First-principles data

crystal, symmetry, system, functional, remark, result
"Si(100)-(2×1), with one H on each dimer atom", -, "reaction Si-H* + SiH2I2 → Si-SiH2I* + HI, 1.18 nm² cell", rev-vdW-DF2//r2SCAN+rVV10, not checked against measurements; other bonds change too, reaction energy (from the separated reactants to the adsorbed products) 0.14 eV; reaction energy (from the separated reactants to the separated products) 0.36 eV; desorption energy of the gaseous product 0.22 eV
V_O defect in the interface region of a-Al2O3 on a-InGaZnO4, -, "5.1 Å deep in the a-InGaZnO4 layer measured from interface 2, bonded to 2 In and 2 Zn", HISS, one site in one model; the glass itself may hold the carrier; includes a wider rearrangement of the stack; not converged with the cell's size; a lower structure may be missing; the same calculation in HSE06 missed its lab check, transition level above valence band of amorphous InGaZnO4 (+2/0) 3.32 eV
beta-Si3N4, P63/m, "Fe_i center, charge +2, spin 2, about Ci symmetry, nucleus: Si with 4 N at 1.72 to 1.78 Å, 3.47 Å from the atom with the most spin, mean of 2 alike, the 3rd highest in isotropic coupling's size of 3 such", r2SCAN on HSE06 geometries, the isotropic part lacks core polarization, isotropic ²⁹Si hyperfine coupling a -0.06 MHz; axial ²⁹Si hyperfine coupling b (A∥ = a + 2b) -0.34 MHz
pristine (-111) facet of m-HfO2, -, "C atom (in C4H12NSi; bonded to 3 H and Si; one of 2 alike) of reacted SiMe2(NMe2)2 (split into C4H12NSi (on Hf and O) and C2H6N (on Hf)), θ = 0.76 nm⁻²", PBEsol ΔSCF on r2SCAN+rVV10 geometries, "its lab check passed, but had no case like this; other products may be lower", "core-level C 1s binding energy (from the vacuum level of the adsorbate-free surface, calibrated to one measured line) 289.93 eV"
CHNH adsorbed on Si-terminated ZrSi2(021) (axes c < a < b), -, -, rev-vdW-DF2, -, shortest bond from adsorbate C to surface Si 1.89 Å; shortest bond from adsorbate N to surface Zr 2.27 Å; C-H bond length within the adsorbate 1.10 Å; C-N bond length within the adsorbate 1.30 Å; N-H bond length within the adsorbate 1.03 Å
neutral K atom interacting with a neutral Br atom in vacuum, -, "lowest state found, V(r)/(Z_1Z_2e²/4πε_0r)", scalar-relativistic r2SCAN, not checked against measurements, screening function (1.8 Å apart) 0.000972; screening function (2 Å apart) 8.29e-05; screening function (2.2 Å apart) -0.000492; screening function (2.4 Å apart) -0.000851
isolated W atom on substrate-free 1T-PtS2 single layer with a cross-layer S vacancy pair on nearest-neighbour top and bottom sites, -, -, HSE06+rVV10 on r2SCAN+rVV10 geometries, the same calculation in r2SCAN+rVV10 missed its lab check; the empty opening is metastable, energy relative to the free atom (at the transition state for passing through) -5.86 eV
OH-terminated amorphous SiO2 (4.1 OH nm⁻²), -, "reaction [C8H11O2Si]* + Mo(CO)6 → [C8H11O2Si]Mo(CO)5* + CO at a full inhibitor layer of trimethoxy(phenyl)silane (bound by SiPh(OMe)3 + H* → SiC8H11O2* + CH4O; 2.1 per nm²), less one molecule per cell,, in-plane cell area 1.45 nm², pressure of the gas 10 Pa", transition-state theory on optB88-vdW//r2SCAN+rVV10, not checked against measurements; one patch of a glass that a learned potential made; the reference layer relaxed to a lower form; the slab has a lower form; with estimated vibrations, log10 of the rate constant of the reaction from the adsorbed state in s⁻¹ (250 °C) -3.8